Calculated properties

Experimentally, Mg0.5Zn0.5O (alloy) has a band gap of 4.5 eV (film, metastable solid solution). According to r2SCAN, the (100) surface of MgZnO2 (P-4m2) (4.9 Å film) has a calculated bandgap energy of 2.49 eV. According to PBEsol+DMFT, Mn6WCr (Amm2) has a calculated bandgap energy of 0.00 eV. At the TASK level, Rh2CuAl (Fm-3m) shows a calculated bandgap energy of 0.00 eV. At the HSE06+D3(BJ) level, Y2CI2 (R-3m) shows a calculated bandgap energy of 1.19 eV. According to PBEsol, the (110) surface of Nb2W6Mo3 (C2/m) (13.2 Å film) has a calculated bandgap energy of 0.00 eV. As measured, SnO2 (P42/mnm) has a band gap of 3.5 eV (n-type electrode). According to r2SCAN, pyrite-type SnO2 (Pa-3) (remark: doubtful: two programs disagree under PBEsol) has a calculated bandgap energy of 1.56 eV. According to HSE06, a Zr6NbRh5(001) slab (Immm) (13.7 Å film) has a calculated bandgap energy of 0.00 eV. At the HSE06 level, the (100) surface of SrScSn (P4/nmm) (4.8 Å film) shows a calculated bandgap energy of 0.00 eV. At the r2SCAN level, a Sc2N(11-20) slab (P63mc) (9.6 Å film) shows a calculated bandgap energy of 0.00 eV. According to PBEsol+DMFT, RuIrCo4 (Amm2) has a calculated bandgap energy of 0.00 eV. At the HSE06 level, a Ti4GaC2Se(11-20) slab (P-6m2) (4.7 Å film) shows a calculated bandgap energy of 0.00 eV. At the HISS level, an Y5CN4(11-20) slab (R-3m) (3.4 Å film) (remark: doubtful: the k-points may have missed a band edge, or a crossing of bands) shows a calculated bandgap energy of 0.63 eV.